When the reaction W(CO)2(N2)(g) + e⁻ → W(CO)2⁻(g) + N2(g) is calculated with ωB97M-V//ωB97X-D3(BJ) (remark: not checked against measurements; spin-contaminated), the thermochemical onset at 0 K is -0.38 eV.
When the gas-phase dissociative ionization e⁻ + Co(SiH3)(CO) → Co(SiH3)⁺ + CO + 2 e⁻ is calculated with ωB97M-V//ωB97X-D3(BJ) (remark: not checked against measurements), the thermochemical onset at 0 K is 8.84 eV.
When the gas-phase dissociative electron attachment e⁻ + AsH2(tBu) → AsH2⁻ + tBu is calculated with ωB97M-V//ωB97X-D3(BJ) (remark: not checked against measurements), the thermochemical onset at 0 K is 1.19 eV.
When the gas-phase dissociative electron attachment e⁻ + C2H3Cl → CHCl + CH2⁻ (parent molecule: chloroethylene) is calculated with ωB97M-V//ωB97X-D3(BJ) (remark: not checked against measurements; a ground state's spin is unsure), the thermochemical onset at 0 K is 6.37 eV.
When dissociative electron attachment to gas-phase HC3N forming CN⁻ and C2H (parent molecule: cyanoacetylene) is calculated with B2GP-PLYP-D3(BJ)//ωB97X-D3(BJ) (remark: not checked against measurements), the thermochemical onset at 0 K is 2.86 eV.
When the gas-phase dissociative electron attachment e⁻ + RhH(chd) → RhH⁻ + chd (chd: 1,3-cyclohexadiene) is calculated with PBE0-D3(BJ)//ωB97X-D3(BJ) (remark: not checked against measurements), the thermochemical onset at 0 K is 1.27 eV.
When the gas-phase dissociative electron attachment e⁻ + Mn(allyl)2 → Mn(allyl)⁻ + allyl is calculated with ωB97M-V//ωB97X-D3(BJ) (remark: not checked against measurements; a ground state's spin is unsure), the thermochemical onset at 0 K is 1.39 eV.
When the gas-phase dissociative electron attachment e⁻ + pyrrole → C4H4N⁻ (SMILES C1=C[N]C=C1) + H is calculated with B2GP-PLYP-D3(BJ)//ωB97X-D3(BJ) (remark: not checked against measurements), the thermochemical onset at 0 K is 1.88 eV.
When the gas-phase dissociative ionization e⁻ + CNMe → CH2NC + H⁺ + 2 e⁻ (parent molecule: methyl isocyanide) is calculated with PBE0-D3(BJ)//ωB97X-D3(BJ), the thermochemical onset at 0 K is 17.49 eV.
We ran B2GP-PLYP-D3(BJ)//ωB97X-D3(BJ) on the gas-phase dissociative electron attachment e⁻ + EtNH2 → C2H5 + NH2⁻ (parent molecule: ethylamine) (remark: not checked against measurements) and found that its thermochemical onset at 0 K is 2.84 eV.
When the gas-phase ion-pair formation e⁻ + POBr → PBr⁺ + O⁻ + e⁻ is calculated with CCSD(T)//ωB97X-D3(BJ) (remark: not checked against measurements), the thermochemical onset at 0 K is 13.97 eV.
When the gas-phase dissociative ionization e⁻ + CF3COMe → CF3⁺ + CH3CO + 2 e⁻ (parent molecule: 1,1,1-trifluoroacetone) is calculated with ωB97M-V//ωB97X-D3(BJ), the thermochemical onset at 0 K is 12.56 eV.
When the reaction PtOF(g) + e⁻ → PtF⁺(g) + O⁻(g) + e⁻ is calculated with B2GP-PLYP-D3(BJ)//ωB97X-D3(BJ) (remark: not checked against measurements; a ground state's spin is unsure), the thermochemical onset at 0 K is 12.91 eV.
We ran ωB97M-V//ωB97X-D3(BJ) on the reaction NbO(OH)2(g) + e⁻ → NbO(OH)⁻(g) + OH(g) (remark: not checked against measurements; a ground state's spin is unsure) and found that its thermochemical onset at 0 K is 4.27 eV.
We ran B2GP-PLYP-D3(BJ)//ωB97X-D3(BJ) on the ionizing collision of an electron with a free AcOH molecule producing OAc + H⁺ + 2e (parent molecule: acetic acid) (remark: this method's mean absolute error is over its lab check's limit) and found that its thermochemical onset at 0 K is 18.10 eV.
We ran PBE0-D3(BJ)//ωB97X-D3(BJ) on the gas-phase ion-pair formation e⁻ + PCl2(OEt) → PCl(OEt)⁺ + Cl⁻ + e⁻ (remark: not checked against measurements) and found that its thermochemical onset at 0 K is 7.47 eV.
When the Br⁺ + Al + 2e⁻ channel in the electron ionization of gas-phase AlBr is calculated with r2SCAN-D4//ωB97X-D3(BJ) (remark: not checked against measurements), the thermochemical onset at 0 K is 16.31 eV.
We ran ωB97M-V//ωB97X-D3(BJ) on the gas-phase dissociative ionization e⁻ + Ir(iPr-amd)(CO)2 → Ir(CO)2 + iPr-amd⁺ (rearranged) + 2 e⁻ (iPr-amd: N,N'-diisopropylacetamidinato) (remark: not checked against measurements) and found that its thermochemical onset at 0 K is 9.87 eV.
We ran r2SCAN-D4//ωB97X-D3(BJ) on the gas-phase dissociative ionization e⁻ + Y(vinyl)Cl2 → Y(vinyl)Cl + Cl⁺ + 2 e⁻ (remark: not checked against measurements) and found that its thermochemical onset at 0 K is 18.41 eV.
We ran ωB97M-V//ωB97X-D3(BJ) on the dissociation of an isolated IrS2 molecule into IrS and S⁻ upon capture of a free electron (remark: not checked against measurements; unsure, as CCSD(T) disagrees; spin-contaminated) and found that its thermochemical onset at 0 K is 1.71 eV.
We ran ωB97M-V//ωB97X-D3(BJ) on the gas-phase dissociative electron attachment e⁻ + IrCp(PMe3) → Ir(PMe3) + Cp⁻ (remark: not checked against measurements) and found that its thermochemical onset at 0 K is 1.43 eV.
We ran B2GP-PLYP-D3(BJ)//ωB97X-D3(BJ) on the gas-phase dissociative electron attachment e⁻ + SnMeBr3 → SnBr3⁻ + CH3 (remark: not checked against measurements) and found that its thermochemical onset at 0 K is -1.33 eV.
We ran PBE0-D3(BJ)//ωB97X-D3(BJ) on dissociative electron attachment to gas-phase NbI3 yielding NbI2⁻ + I (remark: not checked against measurements; includes a large, rough spin-orbit shift) and found that its thermochemical onset at 0 K is 0.95 eV.
We ran ωB97M-V//ωB97X-D3(BJ) on dissociative electron ionisation of an isolated C3F6 molecule into C2F3⁺, neutral CF3 and 2 outgoing electrons (parent molecule: hexafluoropropene) (remark: a ground state's spin is unsure) and found that its thermochemical onset at 0 K is 14.65 eV.